Simulation summary

Compound & Symmetry & System & Method & Remark & Result \\
\hline
trigonal Al2NAs & P3m1 & - & DFT-PBEsol & - & density of electronic states g(E) within roughly 0.4 eV on either side of the Fermi level 0.118 states/eV per atom \\
NaZnSb & P4/nmm & - & r2SCAN+D4 & - & density of electronic states g(E) within roughly 0.4 eV on either side of the Fermi level 0.103 states/eV per atom \\
tetragonal PtCuAl4 & I422 & - & rSCAN & - & density of electronic states g(E) within roughly 0.4 eV on either side of the Fermi level 0.346 states/eV per atom \\
MgCu2-type ZrV2 & - & neutral vanadium on the Zr site, 24-site supercell & DFT-PBEsol & doubtful & density of electronic states g(E) within roughly 0.4 eV on either side of the Fermi level 1.647 states/eV per atom \\
tetragonal ThSiS & I4/mmm & neutral missing Th atom (V_Th), 30-site supercell & r2SCAN+SOC & - & density of electronic states g(E) within roughly 0.4 eV on either side of the Fermi level 0.264 states/eV per atom \\
trigonal TaNbC2 & P3m1 & neutral Ta on the Nb site (Ta_Nb), 36-site supercell & RPBE & - & density of electronic states g(E) within roughly 0.4 eV on either side of the Fermi level 0.739 states/eV per atom \\
orthorhombic CoCuSi2 & Pmc2_1 & - & DFT-r2SCAN & - & density of electronic states g(E) within roughly 0.4 eV on either side of the Fermi level 0.293 states/eV per atom \\
hexagonal TiCrB & P-62m & - & r2SCAN+rVV10 & - & density of electronic states g(E) within roughly 0.4 eV on either side of the Fermi level 0.590 states/eV per atom; electron spin polarization in an energy window around EF -3.84 %; maximum spin magnetic moment on a single atom 1.742 μB \\
ZrTaNb2N4 & P-6m2 & neutral H interstitial, 32-atom cell & DFT-r2SCAN & - & density of electronic states g(E) within roughly 0.4 eV on either side of the Fermi level 0.240 states/eV per atom \\
tetragonal NbWAl6 & P4/mmm & neutral missing Al atom (V_Al) (next to 8 Al, 2 Nb and 2 W), 32-site supercell & MS2 & - & density of electronic states g(E) within roughly 0.4 eV on either side of the Fermi level 0.276 states/eV per atom \\
hexagonal WVSe4 & P-6m2 & neutral vanadium on the W site, 24-site supercell & PBE+D3(BJ) & - & density of electronic states g(E) within roughly 0.4 eV on either side of the Fermi level 0.416 states/eV per atom; electron spin polarization in an energy window around EF -13.97 %; M_tot per cell 3.347 μB; maximum spin magnetic moment on a single atom 0.852 μB \\
tetragonal HfNbO4 & P-4m2 & - & DFT-PBE & doubtful & density of electronic states g(E) within roughly 0.4 eV on either side of the Fermi level 0.517 states/eV per atom \\
cubic Sc4Co7Ge6 & Im-3m & - & DFT-PBEsol & - & density of electronic states g(E) within roughly 0.4 eV on either side of the Fermi level 0.615 states/eV per atom \\
TiNi2Al & Fm-3m & - & WC & - & density of electronic states g(E) within roughly 0.4 eV on either side of the Fermi level 0.760 states/eV per atom \\
Fe3InC & Pm-3m & - & DFT-PBE & - & density of electronic states g(E) within roughly 0.4 eV on either side of the Fermi level 0.896 states/eV per atom; electron spin polarization in an energy window around EF -22.80 %; maximum spin magnetic moment on a single atom 1.454 μB \\
rhombohedral Li3Ga2 & R-3m & neutral Li on the Ga site (Li_Ga), 35-site supercell & optB88-vdW & - & density of electronic states g(E) within roughly 0.4 eV on either side of the Fermi level 0.219 states/eV per atom \\
cubic Co3NiSi8 & Pm-3m & neutral missing Si atom (V_Si), 24-site supercell & DFT (LDA) & - & density of electronic states g(E) within roughly 0.4 eV on either side of the Fermi level 0.382 states/eV per atom \\
trigonal SnGe3 & P3m1 & neutral missing Sn atom (V_Sn) (next to 1 Ge and 3 Sn), 36-site supercell & revTPSS & - & density of electronic states g(E) within roughly 0.4 eV on either side of the Fermi level 0.213 states/eV per atom \\
cubic Sn3SiGe4 & P-43m & Sb dopant on a Sn site (Sb_Sn), site fraction 1/12 & TPSS & doubtful & density of electronic states g(E) within roughly 0.4 eV on either side of the Fermi level 0.143 states/eV per atom \\
trigonal ScZr & P3m1 & W dopant on a Sc site (W_Sc) (site 2 of 5), 20% W doping & DFT-PBE & - & density of electronic states g(E) within roughly 0.4 eV on either side of the Fermi level 1.383 states/eV per atom \\
orthorhombic CoBi3 & Pnma & In dopant on a Bi site (In_Bi) (site 3 of 3), 4.17% In doping & DFT-r2SCAN & - & density of electronic states g(E) within roughly 0.4 eV on either side of the Fermi level 0.589 states/eV per atom \\
orthorhombic ZrAlB4 & Pmmm & Hf dopant on a Zr site (Hf_Zr), 1-in-4 substitution, +1% biaxial epitaxial strain on (001), i.e. {10-10} referred to the hexagonal parent cell & DFT-PBE & - & density of electronic states g(E) within roughly 0.4 eV on either side of the Fermi level 0.178 states/eV per atom \\
tetragonal MgAl2 & I4/mmm & neutral missing Al atom (V_Al), 27-site supercell & DFT-PBE & - & density of electronic states g(E) within roughly 0.4 eV on either side of the Fermi level 0.433 states/eV per atom \\
W4Mo3N7 & P-6m2 & Nb substituting for Mo (site 2 of 2), 11.1% Nb & BLYP & - & density of electronic states g(E) within roughly 0.4 eV on either side of the Fermi level 0.545 states/eV per atom \\